With PBEsol, we obtain for tetragonal MnFeCo₆ in P4/mmm an electron-phonon resistivity at 300 K along the direction of highest conductivity of 6.21 μΩ cm, an average transport spin polarization P (phonon scattering only) of 91 %, an unsigned mean current spin polarisation with phonon scattering alone of 91 % and a maximum spin polarization of the phonon-limited current over all directions of 91 %.
Calculations on MgBeBN in P-3m1 with PBEsol yield an electron-phonon resistivity at 300 K along the direction of highest conductivity of 31.97 μΩ cm, a resistivity anisotropy ρ_max/ρ_min of 7.25, an electron-phonon resistivity at 77 K in the Ziman approximation of 0.93 μΩ cm, a temperature coefficient of the phonon-limited resistivity at 300 K of 0.633 % per K, a Drude transport lifetime τ_tr at T = 300 K of 12.5 fs and a ħω_p (PBEsol) of 2.95 eV.
With PBEsol, we obtain for tetragonal SmPd₅Ag₂ in I4/mmm an electron-phonon resistivity at 300 K along the direction of highest conductivity of 10.14 μΩ cm, a resistivity anisotropy ρ_max/ρ_min of 1.05, an electron-phonon resistivity at 77 K in the Ziman approximation of 1.94 μΩ cm, a temperature coefficient of the phonon-limited resistivity at 300 K of 0.350 % per K, a Drude transport lifetime τ_tr at T = 300 K of 31.9 fs and a ħω_p (PBEsol) of 3.86 eV.
With r2SCAN, we obtain for hexagonal Ni₃InSn₂ in P6/mmm an electron-phonon resistivity at 300 K along the direction of highest conductivity of 3.90 μΩ cm, a resistivity anisotropy ρ_max/ρ_min of 4.87, an electrical resistivity due to phonon scattering at 77 K, calculated with Ziman's formula and the r2SCAN functional of 1.29 μΩ cm, a phonon-limited temperature coefficient of resistivity α (r2SCAN, 300 K) of 0.361 % per K, an electron transport lifetime τ_tr at 300 K (Drude model, r2SCAN) of 28.8 fs and an unscreened plasma frequency ω_p from the r²SCAN functional of 4.52 eV.